| Formula | System | Functional | Conduction-band effective mass [m0] |
|---|---|---|---|
| Mo2S3Se | freestanding sheet, biaxially strained in plane by +1% | PBE | 0.46 |